Computed values

Calculations on a complex of substitutional Fe on the Ga site and a native N interstitial in wurtzite gallium mononitride (charge +1, spin 5/2, about C1 symmetry, nucleus: Ga with 4 N at 1.90 to 2.01 Å, 3.47 Å from the atom with the most spin) with DD-PBE0 on HSE06 geometries (remark: a state with opposed spins is lower; not HSE06's ground state; the isotropic part lacks core polarization) yield an A$_{iso}$(⁶⁹Ga) of 21.7 MHz and an anisotropic part (A∥ − a$_{iso}$)/2 of the ⁶⁹Ga hyperfine interaction of 4.69 MHz.